compound & space group & system & theory & remark & result \\
\hline
Pt2GeSi & P21 & - & r2SCAN & - & theoretical band gap 0.00 eV \\
ordered Ni$_{2}$Ge$_{0.5}$Si$_{0.5}$ & #12 & - & PBE & - & lattice constant a 12.19 Å; lattice constant b 3.972 Å; lattice constant c 6.881 Å; density 8.077 g/cm³; mean distance to the nearest neighbour 2.359 Å; β of the conventional cell 124.1 ° \\
Sc$_{2}$Ru$_{3}$Cu$_{3}$C$_{2}$ & #47 & - & PET-MAD-S 1.6 (machine-learned potential) & - & elastic Debye temperature 429.6 K \\
ordered Ge$_{0.125}$Si$_{0.875}$ & #38 & (100)-plane biaxial strain: +0.5% & optB86b-vdW & - & theoretical band gap 0.46 eV \\
cubic RbPbI$_{3}$ & - & - & PET-OMAD-S (machine-learned potential) & - & volume 48.5 Å³/atom \\
ordered Hf$_{0.5}$Zr$_{0.5}$N & #187 & -0.5% axial strain in the [1-100] direction & PBE & - & mean transverse strain 0.109 % \\
RhNi$_{2}$AgAl$_{4}$ & #123 & - & LDA & - & density of states within about 0.2 eV of the Fermi level 0.421 states/eV per atom \\
ordered Sn$_{0.2}$Ge$_{0.8}$Se$_{0.4}$Te$_{0.6}$ & #107 & - & LDA & - & volume 25.3 Å³/atom \\
ReSSe & #164 & - & r²SCAN+D3(BJ) & - & density of states within about 0.2 eV of the Fermi level 0.738 states/eV per atom \\
Ta$_{2}$O$_{5}$ & #59 & +2.25% [010] uniaxial strain, lateral dimensions fixed & PBEsol & - & mean electron mass 0.42 m_e \\
TaNbS$_{5}$ & #10 & - & PBEsol & doubtful & hole mass (harmonic mean over directions) 0.864 m_e \\
TiCuAl$_{2}$ & #44 & - & PBE & - & volume 15.1 Å³/atom \\
ordered Na$_{0.5}$Li$_{0.5}$TaO$_{3}$ & #38 & - & PBE & - & energy of formation -2.64 eV/atom \\
Pt & Fm-3m & +2.4% biaxial strain in the (111) plane & LDA & - & density of states at the Fermi level 1.732 states/eV per atom; mean Fermi velocity 4.390 10⁵ m/s; energy relative to the unstrained cell 17.12 meV/atom; mean in-plane stress, positive in tension 7.630 GPa \\
cinnabar HgTe & - & (0001)-plane biaxial strain: +1% & PBE & - & lowest optical phonon at the zone centre (negative if imaginary) 17.57 cm⁻¹ \\
Ag$_{3}$Zn & #221 & - & BLYP & - & mean Fermi velocity 11.16 10⁵ m/s \\